DFT results

Formula & Space group & System & Theory & Result \\
\hline
Zr4CuAs & P4/mcc & - & r²SCAN & lattice constant a 6.545 Å; lattice constant c 5.471 Å; density 7.133 g/cm³; mean distance to the nearest neighbour 2.784 Å; shortest distance between two atoms 2.736 Å \\
Na2TaBiO6 & R3 & Cd substituting for Na (site 2 of 2), 1 in 8 & r²SCAN & lattice constant a 5.582 Å; change in volume per atom 1.599 % \\
Ir3Co & Imm2 & Au substituting for Co, 1 in 9 & GGA-PBEsol & lattice constant a 2.697 Å; lattice constant b 8.618 Å; lattice constant c 4.658 Å; mean distance from the doped site to its 12 nearest neighbours 2.737 Å; change in volume per atom 1.329 % \\
V2Rh9Al & P4/mmm & Zn substituting for Al, 1 in 4 & r²SCAN & lattice constant a 3.781 Å; lattice constant c 11.35 Å; mean distance from the doped site to its 12 nearest neighbours 2.710 Å; change in volume per atom 0.014 % \\
Zn$_2$Pd$_3$Hf$_3$ & P6$_3$/mcm & - & r²SCAN & lattice constant a 7.840 Å; lattice constant c 5.186 Å \\
MgCa$_2$BaSe$_4$ & Cmcm & Cl at the Se position (ClSe) (next to 4 Ca), substitution level 1/16 & r²SCAN & lattice constant a 4.272 Å; lattice constant b 14.34 Å; lattice constant c 14.69 Å; mean distance from the doped site to its 4 nearest neighbours 2.990 Å; change in volume per atom -0.560 % \\
ordered W$_{0.25}$Mo$_{0.75}$S$_{1.75}$Se$_{0.25}$ & Cm & - & r2SCAN+D3(BJ) & lattice constant a 25.50 Å; lattice constant b 3.185 Å; lattice constant c 5.515 Å \\
Ir$_3$Cr & Pm$\bar{3}$m & Ru at the Ir position (RuIr), substitution level 1/24 & GGA-PBEsol & lattice constant a 3.775 Å; mean distance from the doped site to its 12 nearest neighbours 2.661 Å; change in volume per atom -0.166 % \\
Al$_2$Ga$_3$BAs$_6$ & P1 & Cd at the Al position (CdAl) (site 1 of 2), substitution level 1/4 & r²SCAN & lattice constant a 3.903 Å; lattice constant b 6.799 Å; lattice constant c 10.46 Å; mean distance from the doped site to its 4 nearest neighbours 2.578 Å; change in volume per atom 1.386 % \\
ordered AgTe$_{0.5}$S$_{0.5}$ & P1 & Pt at the Ag position (PtAg) (site 3 of 4), substitution level 1/16 & GGA-PBEsol & lattice constant a 5.887 Å; lattice constant b 6.057 Å; lattice constant c 6.100 Å; mean distance from the doped site to its nearest neighbour 2.319 Å; change in volume per atom -0.271 % \\
CuPd$_8$ & - & film with its surfaces parallel to the (110) planes, t$_{film}$ ≈ 12 Å, surface ∥ parent {100}_cubic & GGA-PBEsol & lattice constant a 3.848 Å; lattice constant b 11.54 Å; mean distance to the nearest neighbour 2.665 Å; height between the outermost atoms 9.506 Å \\
Cu2HfSe3 & P-1 & P substituting for Se (next to 3 Cu and 3 Hf), 1 in 12 & r²SCAN & lattice constant a 3.809 Å; lattice constant b 6.810 Å; lattice constant c 9.744 Å; mean distance from the doped site to its 6 nearest neighbours 2.532 Å; change in volume per atom -1.666 % \\
beta′-AlNi$_2$Ti & - & Si at the Al position (SiAl), substitution level 1/8 & GGA-PBEsol & lattice constant a 5.814 Å; mean distance from the doped site to its 8 nearest neighbours 2.462 Å; change in volume per atom -0.629 % \\
Mg3RhPt2 & P-3m1 & - & r²SCAN & lattice constant a 4.404 Å; lattice constant c 10.78 Å \\
In$_6$AuPd$_5$ & P2/m & - & r²SCAN & lattice constant a 4.652 Å; lattice constant b 6.551 Å; lattice constant c 7.350 Å \\
Nb$_2$HfP & Cmcm & - & r²SCAN & lattice constant a 3.511 Å; lattice constant b 9.903 Å; lattice constant c 8.017 Å \\
aluminum orthoarsenate & P2$_1$ & - & HSE & lattice constant a 5.161 Å; lattice constant b 8.707 Å; lattice constant c 5.233 Å \\
AlNiCoTi & F$\bar{4}$3m & Pd at the Co position (PdCo), substitution level 1/8 & r²SCAN & lattice constant a 5.843 Å; mean distance from the doped site to its 8 nearest neighbours 2.592 Å; change in volume per atom 1.625 % \\
HgAg$_2$GeSTe$_3$ & Cm & - & r²SCAN & lattice constant a 8.903 Å; lattice constant b 8.816 Å; lattice constant c 7.468 Å \\
Ni$_2$HfSi$_2$ & I4/mmm & - & r²SCAN & lattice constant a 3.724 Å; lattice constant c 9.620 Å \\
orthorhombic SiSe2 & Ibam & In substituting for Si, 1 in 16 & r2SCAN+D3(BJ) & lattice constant a 5.820 Å; lattice constant b 9.883 Å; lattice constant c 5.897 Å; mean distance from the doped site to its 4 nearest neighbours 2.578 Å; change in volume per atom 0.790 % \\
delafossite ScCuO2 & R-3m & Ta substituting for Sc, 1 in 7 & r²SCAN & lattice constant a 3.220 Å; lattice constant c 17.14 Å; mean distance from the doped site to its 6 nearest neighbours 2.077 Å; change in volume per atom 0.033 % \\
In$_4$N$_2$PSb & Amm2 & As at the Sb position (AsSb), substitution level 1/4 & r²SCAN & lattice constant a 3.760 Å; lattice constant b 7.962 Å; lattice constant c 11.50 Å; mean distance from the doped site to its 4 nearest neighbours 2.563 Å; change in volume per atom -2.533 % \\
Cu3AsS4 & I-42m & Si substituting for As, 1 in 4 & r²SCAN & lattice constant a 5.242 Å; lattice constant c 10.44 Å; mean distance from the doped site to its 4 nearest neighbours 2.155 Å; change in volume per atom -1.046 % \\
AlZnLa$_3$S$_7$ & P6$_3$ & Ca at the La position (CaLa), substitution level 1/12 & r²SCAN & lattice constant a 10.27 Å; lattice constant c 6.102 Å; mean distance from the doped site to its 10 nearest neighbours 3.145 Å; change in volume per atom -0.542 % \\
K$_{2}$NaCdF$_{6}$ & I4/m, tetragonal & substitutional Al on the Cd site, substitution level 1/4 & r²SCAN & lattice constant a 5.931 Å; lattice constant c 8.577 Å; mean distance from the doped site to its 6 nearest neighbours 1.828 Å; change in volume per atom -3.494 % \\
Tl$_2$GaHf & Fmmm & - & r²SCAN & lattice constant a 5.892 Å; lattice constant b 5.896 Å; lattice constant c 9.935 Å; density 12.64 g/cm³; mean distance to the nearest neighbour 2.946 Å; mean distance from Tl to its 12 nearest neighbours 3.144 Å \\
BZrN$_2$Cl & I$\bar{4}$m2 & - & r²SCAN & lattice constant a 3.954 Å; lattice constant c 8.814 Å; density 3.988 g/cm³; mean distance to the nearest neighbour 1.795 Å; shortest distance between two atoms 1.340 Å \\
PbCs$_2$F$_6$ & P$\bar{3}$m1 & - & r²SCAN & lattice constant a 6.429 Å; lattice constant c 5.001 Å \\
Sn$_2$Co$_3$Se$_2$ & R$\bar{3}$m & Pb at the Sn position (PbSn) (8-fold site), substitution level 1/8 & GGA-PBEsol & lattice constant a 5.368 Å; lattice constant c 13.61 Å; mean distance from the doped site to its 8 nearest neighbours 2.790 Å; change in volume per atom 0.998 % \\
Nb5SnGe2 & Fmmm & - & r²SCAN & lattice constant a 9.643 Å; lattice constant b 9.643 Å; lattice constant c 12.16 Å \\
Pt$_2$YBaP$_2$ & P$\bar{3}$m1 & - & r²SCAN & lattice constant a 4.147 Å; lattice constant c 8.683 Å; density 8.709 g/cm³; mean distance to the nearest neighbour 2.671 Å; shortest distance between two atoms 2.395 Å \\